{"formula": "vacuum-separated Hf₀.₅Zr₀.₅O₂ (100) slab containing 6 cation planes and constructed from the non-centrosymmetric orthorhombic structure (space group Pca2_1)", "case": "polarization along c, alternating Hf/Zr cation planes, biaxially strained by +3%, bare surfaces", "xc": "HSE06 on r2SCAN+rVV10 geometries", "remark": "this method missed its lab check; it may have no barrier to the lower form; only metastable; the k-mesh can miss a band edge", "bulk-based ionization potential (IP) of the positive polar face [eV]": 8.92, "ionization energy from the bulk VBM at the negative polar surface [eV]": 8.40}
{"formula": "free-standing HfO₂ slab (parent phase: monoclinic P21/c, orientation: (111), cation layers: 2)", "case": "4 O per face in a 49 Å² surface unit cell, each replaced with 2 F", "xc": "HSE06 on r2SCAN+rVV10 geometries", "remark": "this method missed its lab check; it may have no barrier to the lower form; only metastable; the k-mesh can miss a band edge", "IE from the bulk valence band edge (two-face mean) [eV]": 11.03}
{"formula": "free-standing (010) slab of nonpolar orthorhombic (Pbcn) ZrO₂ with 5 cation layers", "case": "indices defined for lattice constants 5.0, 5.6, 5.2 Å, nothing adsorbed", "xc": "one-shot HSE06 on r2SCAN+rVV10 orbitals and geometries", "remark": "this method missed its lab check; the Pbcn crystal isn't quite a minimum; it may have no barrier to the lower form; only metastable; the k-mesh can miss a band edge", "bulk-referenced ionization potential on the side with the higher vacuum level [eV]": 5.95, "depth of the bulk valence band maximum below the lower of the two surface vacuum levels [eV]": 5.91}
{"formula": "unsupported MgO(100) film (NaCl structure, Fm-3m, 7 cation layers)", "case": "3×3 cell, bare, doped with 1 Ca for Mg per 79 Å² cell, dopants in the second cation layer", "xc": "one-shot HSE06 on r2SCAN+rVV10 orbitals and geometries", "remark": "not checked against measurements; the k-mesh can miss a band edge", "ionization potential (IP) at the face nearest the dopants [eV]": 6.30, "VBM depth below the far-side vacuum level [eV]": 6.26, "EA (surface nearest the dopants) [eV]": 1.19, "electron affinity (EA) at the face farther from the dopants [eV]": 1.15, "calculated bandgap (counting any surface states) [eV]": 5.11}
{"formula": "free-standing fluorite (Fm-3m) CeO₂(100) slab with 6 cation layers", "case": "after adsorption of 1 NH₃ per 29 Å² on each of the two surfaces", "xc": "one-shot HSE06 on r2SCAN+rVV10 orbitals and geometries", "remark": "this method missed its lab check; sensitive to the arrangement of H; the k-mesh can miss a band edge", "IE from the bulk valence band edge (two-face mean) [eV]": 6.94}
{"formula": "a free-standing (100) film of 6 cation layers cut from brookite (Pbca) TiO2", "case": "indexed on a 9.2 × 5.4 × 5.1 Å cell, at +2% biaxial strain, bare", "xc": "HSE06 on r2SCAN+rVV10 geometries", "remark": "not checked against measurements; the k-mesh can miss a band edge", "energy from the valence band maximum to the vacuum level (average of both surfaces) [eV]": 8.89, "electron affinity E_vac − EC (avg. of both sides) [eV]": 5.05, "calculated bandgap (counting any surface states) [eV]": 3.84}
{"formula": "free-standing (0001)-cut membrane of corundum-structured Al₂O₃ (R-3c) comprising 8 cationic layers", "case": "both surfaces with 1 × (2 Cl in place of one O) per 20 Å² cell each, indexed to a 4.8 Å × 4.8 Å × 13.0 Å cell", "xc": "one-shot HSE06 on r2SCAN+rVV10 orbitals and geometries", "remark": "this method missed its lab check; the k-mesh can miss a band edge", "IE from the bulk valence band edge (two-face mean) [eV]": 10.86}
{"formula": "vacuum-separated HfO₂ (101) slab containing 6 cation planes and constructed from the tetragonal structure (space group P42/nmc)", "case": "indexed on a 3.6 × 3.6 × 5.2 Å cell, bare, doped with 1 Nb for Hf and 1 N for O per 45 Å² cell, dopants in the second cation layer", "xc": "r2SCAN+rVV10", "remark": "not checked against measurements; the doped film is only metastable; the k-mesh can miss a band edge", "ionization potential (IP) at the face nearest the dopants [eV]": 7.16, "VBM depth below the far-side vacuum level [eV]": 7.15, "EA (surface nearest the dopants) [eV]": 3.61, "electron affinity (EA) at the face farther from the dopants [eV]": 3.61, "calculated bandgap (counting any surface states) [eV]": 3.54}